Formula; Symmetry; Functional; Result
Sc5AlN6; No. 157; DFT-PBE; "density ρ 3.565 g/cm3; avg. NN distance rNN 2.062 Å; unit-cell parameter a 6.326 Å; length of lattice vector c 4.512 Å; average distance from the Sc site to its 4 nearest neighbors 2.159 Å"
KRbCr2O3; No. 166; DFT-PBEsol; "density ρ 2.780 g/cm3; avg. NN distance rNN 2.179 Å; unit-cell parameter a 6.009 Å; length of lattice vector c 15.85 Å; average distance from the Cr site to its 3 nearest neighbors 1.817 Å"
Au2HgGeS4; I-42m; DFT-PBEsol; "density ρ 7.414 g/cm3; avg. NN distance rNN 2.356 Å; unit-cell parameter a 5.666 Å; length of lattice vector c 11.10 Å; average distance from the Hg site to its 4 nearest neighbors 2.582 Å"
Ga2InHf2N5; No. 166; DFT-PBE; "density ρ 9.058 g/cm3; avg. NN distance rNN 2.226 Å; unit-cell parameter a 3.185 Å; length of lattice vector c 42.64 Å; average distance from the Ga site to its 6 nearest neighbors 2.201 Å"